{"compound": "Sc2Ba2O5", "space_group": "P4/mmm", "system": "at 3 gigapascals", "method": "PBEsol", "effective mass of electrons [m_0]": 0.69}
{"compound": "Ru3Ge", "space_group": "P63/mmc", "system": "at the lattice parameters of Fe3Ge", "method": "r2SCAN", "D(E) averaged from about 0.2 eV below to about 0.2 eV above EF [states/eV per atom]": 1.410}
{"compound": "MoHf2SiC4", "space_group": "P3m1", "method": "r2SCAN", "calculated VBM–CBM gap [eV]": 0.00}
{"compound": "WMnMg2O6", "space_group": "P21/c", "system": "spin-polarized, FM", "method": "PBEsol+SOC", "net magnetization [μ_B/atom]": 0.50}
{"compound": "Ta2WMo6", "space_group": "C2/m", "system": "+2% uniaxial strain along [001], other dimensions held", "method": "HSE06", "calculated VBM–CBM gap [eV]": 0.00}
{"compound": "Ti2CoS4", "space_group": "C2/m", "system": "at 2 gigapascals", "method": "MS-PBEl", "calculated VBM–CBM gap [eV]": 0.00}
{"compound": "RhFeTiGe", "space_group": "F-43m", "system": "at the lattice parameters of MnFeRhGe", "method": "mBEEF", "net magnetization [μ_B/atom]": 0.25}
{"compound": "SnAuZr", "space_group": "Pnma", "method": "r2SCAN", "cell length a [Å]": 6.747, "b-axis lattice constant [Å]": 4.525, "c lattice constant [Å]": 8.154, "density [g cm⁻³]": 10.86, "mean nearest-neighbour distance [Å]": 2.807, "smallest separation between any gold atom and another atom [Å]": 2.694}